r2SCAN ΔSCF on r2SCAN+rVV10 geometries run on bare (0001)-oriented cobalt surface, surface Co atom (bonded to 9 Co, and to 2 C of the adsorbate; 0.2 Å above the adsorbate-free surface's top heavy atom) beside intact adsorbed acetylacetone (enol), 1.19 nm⁻² coverage (remark: its lab check passed, but had no case like this; its calibration, in a metal, may not carry over; about the mean of a spin-split line) finished: Co 2p3/2 binding energy (referenced to the Fermi level, calibrated to one measured line) = 778.35 eV
RPBE ΔSCF on r2SCAN+rVV10 geometries run on bare Pnma-NiSi(010) (shortest cell edge along b), Co atom (bonded to 3 C and N, and to Si and Ni of the surface) of intact adsorbed Co(CO)3(NO), 0.89 nm⁻² coverage (remark: its lab check passed, but had no case like this; the thin slab distorts; the surface is metastable, as it has a lower form; partly dissociated, with a bond stretched by over 18%; its calibration, in a metal, may not carry over; a bond of the surface opens; less sure for a transition metal in a compound) finished: Co 2p3/2 binding energy (referenced to the Fermi level, calibrated to one measured line) = 779.72 eV
r2SCAN ΔSCF on r2SCAN+rVV10 geometries run on clean Si-Co-Si trilayer-terminated CoSi2(111), surface Co atom (bonded to 7 Si, and to Si of the adsorbate; 0.4 Å below the adsorbate-free surface's top heavy atom) beside reacted Si2Cl6 (split into Cl5Si2 (on Co) and Cl (on Co and Si)), 0.91 nm⁻² coverage (remark: its lab check passed, but had no case like this; its calibration, in a metal, may not carry over; other products may be lower) finished: Co 2p3/2 binding energy (referenced to the Fermi level, calibrated to one measured line) = 778.69 eV
RPBE ΔSCF on r2SCAN+rVV10 geometries run on bare Mo(110), Co atom (in C5H5Co; bonded to 5 C, and to 4 Mo of the surface) of the adsorbed product of the step Co(C5H5)(CO)* → Co(C5H5)* + CO* (earlier: CoCp(CO)2 dissociates at its bond to CO), coverage 0.89 per nm² (remark: its lab check passed, but had no case like this; its calibration, in a metal, may not carry over; the product may have lower forms; less sure for a transition metal in a compound) finished: Co 2p3/2 binding energy (referenced to the Fermi level, calibrated to one measured line) = 778.63 eV
HSE06 ΔSCF on r2SCAN+rVV10 geometries run on Si(100)-(2×1), with one H on each dimer atom, Co atom (in C3CoNO4; bonded to 3 C and N) of reacted Co(CO)3(NO) (inserted into a surface Si-Si bond), coverage 0.85 per nm² (remark: its lab check passed, but had no case like this; its calibration, in a metal, may not carry over; other products may be lower; less sure, as electrons probably drifted into a level that the hole pulls down; less sure for a transition metal in a compound) finished: BE(Co 2p3/2) relative to E_vac of the surface prior to adsorption (single-line experimental calibration) = 785.52 eV
r2SCAN ΔSCF on r2SCAN+rVV10 geometries run on α-cristobalite SiO2(101) with 4.9 single silanols per nm², Co atom (in a molecule with no bond to the surface; bonded to 7 C) of intact adsorbed CoCp(CO)2, coverage 0.61 per nm² (remark: its lab check passed, but had no case like this; its calibration, in a metal, may not carry over; less sure for a transition metal in a compound) finished: BE(Co 2p3/2) relative to E_vac of the surface prior to adsorption (single-line experimental calibration) = 786.86 eV
RPBE ΔSCF on r2SCAN+rVV10 geometries run on clean RuAl(110) slab, Co atom (bonded to 3 C and N, and to 2 Al and Ru of the surface) of intact adsorbed Co(CO)3(NO), 1.00 nm⁻² coverage (remark: its lab check passed, but had no case like this; its calibration, in a metal, may not carry over; at best metastable, as a reacted form is lower; less sure for a transition metal in a compound) finished: Co 2p3/2 binding energy (referenced to the Fermi level, calibrated to one measured line) = 779.03 eV
RPBE ΔSCF on r2SCAN+rVV10 geometries run on bare Ru(0001), Co atom (in C5H5Co; bonded to 5 C, and to 3 Ru of the surface) of the adsorbed product of the step Co(C5H5)(CO)* → Co(C5H5)* + CO* (earlier: CoCp(CO)2 dissociates at its bond to CO), coverage 0.99 per nm² (remark: its lab check passed, but had no case like this; not fully relaxed in its magnetic state; may be in another magnetic state; its calibration, in a metal, may not carry over; the product may have lower forms; less sure for a transition metal in a compound) finished: Co 2p3/2 binding energy (referenced to the Fermi level, calibrated to one measured line) = 778.47 eV